First-principles data

At the PBEsol level, a neutral Nb-on-V antisite in VNbC2 [P-6m2] (36-atom cell) (remark: doubtful) shows a net spin moment of the cell of 0.620 μB. According to r²SCAN, nitrogen incorporated on the oxygen sublattice (NO) (site 1 of 3) in monoclinic MgZnGeO4 [#12] (with 12.5% nitrogen) has a net spin moment of the cell of 1 μB and a largest spin moment on one atom of 0.466 μB. At the PBE+U level, nitrogen incorporated on the oxygen sublattice (NO) in rhombohedral BaTiO3 (with 4.76% nitrogen) shows a net spin moment of the cell of 1 μB and a largest spin moment on one atom of 0.730 μB. According to PBE, a neutral B-on-C antisite in LiBC [P63/mmc] (54-atom cell) (remark: doubtful: the moment doesn't fit the electron count, so bands are partly filled on this k-mesh) has a net spin moment of the cell of 0.554 μB and a largest spin moment on one atom of 0.080 μB. At the LDA level, a neutral nitrogen-site vacancy (VN) (next to 1 In, 3 Sc and 2 Y) in tetragonal YSc2InN4 [#119] (periodic cell with 32 atoms) (remark: doubtful) shows a net spin moment of the cell of 0.001 μB and a largest spin moment on one atom of 0.000 μB. According to r²SCAN, tin incorporated on the chromium sublattice (SnCr) in rhombohedral CuCrS2 [#160] (1 out of 7) has a net spin moment of the cell of 17 μB and a largest spin moment on one atom of 2.735 μB. At the LAK level, a neutral Si vacancy (site 3 of 4) in SnSi4C5 [P3m1] (30-atom cell) (remark: doubtful: the moment doesn't fit the electron count, so bands are partly filled on this k-mesh) shows a net spin moment of the cell of 2.642 μB and a largest spin moment on one atom of 0.417 μB. At the revPBE level, a neutral fluorine-site vacancy (VF) (site 2 of 3) in orthorhombic InBF4 [#62] (periodic cell with 24 atoms) shows a net spin moment of the cell of 1 μB and a largest spin moment on one atom of 0.108 μB. According to PBEsol, neutral krypton in an interstitial position (Kr_i) in hexagonal LaCeCl6 [#174] (periodic cell with 24 atoms) has a net spin moment of the cell of 3 μB and a largest spin moment on one atom of 0.975 μB. At the PBEsol level, a neutral scandium-site vacancy (VSc) in rhombohedral Y2Sc2InN5 [#166] (periodic cell with 30 atoms) (remark: doubtful: the moment doesn't fit the electron count, so bands are partly filled on this k-mesh) shows a net spin moment of the cell of 1.871 μB and a largest spin moment on one atom of 0.195 μB. At the LDA level, zinc incorporated on the gallium sublattice (ZnGa) (site 1 of 2) in trigonal InGaSe2 [#156] (1 out of 8) (remark: doubtful: the moment doesn't fit the electron count, so bands are partly filled on this k-mesh) shows a net spin moment of the cell of 0.557 μB and a largest spin moment on one atom of 0.029 μB. At the r2SCAN+D4 level, nitrogen incorporated on the oxygen sublattice (NO) (site 4 of 5) in orthorhombic LaP3O9 [#20] (1 out of 18) shows a net spin moment of the cell of 1 μB. At the PBEsol level, a neutral titanium-site vacancy (VTi) (site 1 of 2) in rhombohedral LiInTi2O6 [#146] (periodic cell with 40 atoms) shows a net spin moment of the cell of 4 μB and a largest spin moment on one atom of 0.566 μB. At the PBEsol level, a neutral antimony antisite on the cadmium site (SbCd) in a sheet of Cd2SbPS6 (periodic cell with 30 atoms) (remark: doubtful) shows a net spin moment of the cell of 0.495 μB and a largest spin moment on one atom of 0.030 μB. According to PBEsol, a neutral aluminum-site vacancy (VAl) in alumotantite (AlTaO4) (periodic cell with 48 atoms) has a net spin moment of the cell of 3 μB and a largest spin moment on one atom of 0.291 μB. According to PBEsol, a neutral carbon-site vacancy (v_C) (next to 3 Al and 1 V) in hexagonal AlVC2 [#186] (periodic cell with 32 atoms) (remark: doubtful) has a net spin moment of the cell of 0.498 μB and a largest spin moment on one atom of 0.149 μB. According to PW91, B substituting for Si in willemite-II Si3N4 [I-43d] (1 in 12) has a net spin moment of the cell of 0.998 μB and a largest spin moment on one atom of 0.054 μB. According to PBE+D3(BJ), fluorine incorporated on the oxygen sublattice (FO) in tetragonal SrCu2O2 [#141] (with 12.5% fluorine) has a net spin moment of the cell of 0.920 μB and a largest spin moment on one atom of 0.126 μB. At the LDA level, nitrogen incorporated on the oxygen sublattice (NO) (site 1 of 4) in monoclinic ScTaO4 [#7] (with 12.5% nitrogen) shows a net spin moment of the cell of 0.924 μB and a largest spin moment on one atom of 0.553 μB. According to r²SCAN, bromine incorporated on the selenium sublattice (BrSe) (site 1 of 5) in rhombohedral MnZn4Se5 [#160] (with 20% bromine) has a net spin moment of the cell of 4.049 μB and a largest spin moment on one atom of 4.090 μB. At the PBE+D3(BJ) level, neutral interstitial gallium (Ga_i) in monoclinic Ga2Al3AsSb4 [#8] (periodic cell with 30 atoms) (remark: doubtful) shows a net spin moment of the cell of 0.341 μB and a largest spin moment on one atom of 0.015 μB. At the PBE level, sulfur incorporated on the arsenic sublattice (SAs) (site 1 of 4) in monoclinic Al5As4Sb [#8] (1 out of 12) (remark: doubtful) shows a net spin moment of the cell of 0.075 μB and a largest spin moment on one atom of 0.002 μB. According to PBEsol, a neutral nitrogen-site vacancy (VN) (site 1 of 5) in monoclinic Al2B3N5 [#8] (periodic cell with 30 atoms) (remark: doubtful) has a net spin moment of the cell of 0.395 μB and a largest spin moment on one atom of 0.054 μB. At the HSE06+D3(BJ) level, P substituting for S (site 2 of 3) in SnSSe [P3m1] (1 in 12) (remark: doubtful) shows a net spin moment of the cell of 1 μB and a largest spin moment on one atom of 0.245 μB. According to PBEsol, neutral interstitial scandium (Sc_i) in hexagonal ScAlCO [#186] (periodic cell with 32 atoms) (remark: doubtful) has a net spin moment of the cell of 0.297 μB and a largest spin moment on one atom of 0.084 μB. At the r²SCAN level, zinc incorporated on the aluminum sublattice (ZnAl) (site 4 of 5) in monoclinic LiCuAl10O16 [#10] (1 out of 10) shows a net spin moment of the cell of 1 μB and a largest spin moment on one atom of 0.686 μB. At the PBEsol+D3(BJ) level, Ga substituting for Ge (site 1 of 2) in SnGe2N4 [P21/m] (1 in 12) (remark: doubtful: the moment doesn't fit the electron count, so bands are partly filled on this k-mesh) shows a net spin moment of the cell of 0.560 μB and a largest spin moment on one atom of 0.199 μB. According to r2SCAN+D3(BJ), a neutral Se vacancy in CaSeO4 [I41/a] (24-atom cell) has a net spin moment of the cell of 2 μB and a largest spin moment on one atom of 0.491 μB. At the PBE level, indium incorporated on the tin sublattice (InSn) in α-PbO2-type SnO2 (1 out of 8) shows a net spin moment of the cell of 1 μB and a largest spin moment on one atom of 0.106 μB. At the PBE+D3(BJ) level, Br substituting for Se (site 3 of 3) in In3GaTeSe3 [P3m1] (1 in 12) (remark: doubtful: the moment doesn't fit the electron count, so bands are partly filled on this k-mesh) shows a net spin moment of the cell of 0.556 μB and a largest spin moment on one atom of 0.024 μB. According to LDA, a neutral sulfur-site vacancy (VS) (site 2 of 3) in trigonal ZrSnS3Se [#156] (periodic cell with 24 atoms) (remark: doubtful: the moment doesn't fit the electron count, so bands are partly filled on this k-mesh) has a net spin moment of the cell of 0.850 μB and a largest spin moment on one atom of 0.258 μB. According to PBE, a neutral Si-on-Os antisite in FeSi-type OsSi [P213] (32-atom cell) (remark: doubtful: the moment doesn't fit the electron count, so bands are partly filled on this k-mesh) has a net spin moment of the cell of 0.934 μB and a largest spin moment on one atom of 0.083 μB.